a Si vacancy near the interface of SiO2 on Si(001) (model 3) (3.3 Å into the Si from interface 2, at a site bonded to 4 Si) was studied in HSE06 (remark: one site in one model; a metastable level; a nearby site is lower; a lower state of another sort isn't counted; the defect moves or rebonds away from this site; includes a wider rearrangement of the stack; this method missed its lab check; includes rebonding), where its vertical charge transition level above the Si VBM (charge -1 → -2) equals 1.51 eV, its relaxation energy after the vertical transition from charge -1 to -2 equals 0.90 eV, its vertical charge transition level above the Si VBM (charge -2 → -1) equals 1.17 eV and its ΔQ between the relaxed geometries of charge states -1 and -2 equals 14.1 amu^½ Å.
a Si vacancy near the interface of Si4O5N2 on Si(001) (8.9 Å into the Si from interface 2, at a site bonded to 4 Si) was studied in HSE06 (remark: one site in one model; a nearby site is lower; a lower state of another sort isn't counted; a broken-symmetry spin state; this method missed its lab check), where its vertical charge transition level above the Si VBM (charge 0 → -1) equals 0.90 eV, its relaxation energy after the vertical transition from charge 0 to -1 equals 0.19 eV, its vertical charge transition level above the Si VBM (charge -1 → 0) equals 0.53 eV, its relaxation energy after the vertical transition from charge -1 to 0 equals 0.19 eV and its ΔQ between the relaxed geometries of charge states 0 and -1 equals 2.4 amu^½ Å.
an O vacancy near the interface of HfO2 on SiO2 on Si(001) (0.2 Å into the Si from interface 4, the lower (001) face of Si against SiO2, at a site bonded to 2 Si) was studied in HSE06 (remark: one site in one model; one charge is only metastable; this method missed its lab check; includes rebonding), where its vertical charge transition level above the Si VBM (charge -1 → 0) equals 0.21 eV, its relaxation energy after the vertical transition from charge -1 to 0 equals 2.43 eV and its ΔQ between the relaxed geometries of charge states 0 and -1 equals 11.3 amu^½ Å.